First-principles data

Q: What does optB88-vdW//r2SCAN+rVV10 give for the reaction O-[C3H9Si]* + ZrCp(NMe2)3 → O-Zr(C5H5)(NMe2)2* + [C3H9Si]NMe2 (ZrCp(NMe2)3 = (cyclopentadienyl)tris(dimethylamido)zirconium) at a full inhibitor layer of (dimethylamino)trimethylsilane (bound by SiMe3(NMe2) + H* → SiC3H9* + C2H7N; 2.5 per nm²) on amorphous HfO2 with 6.7 OH per nm² (1.19 nm² cell) (remark: not checked against measurements; a spectator ligand has slipped on or left its metal; one patch of a glass that a learned potential made)?
A: The reaction energy before product desorption, relative to the separated reactants is 0.47 eV.